First-principles data

With DFT-PBE, we obtain for BaSiN2 [Cmce] (uniaxially strained by +1% along [010]) an E(ε) − E(0) of 0.400 meV/atom and a uniaxial stress (tension positive) of 0.887 GPa.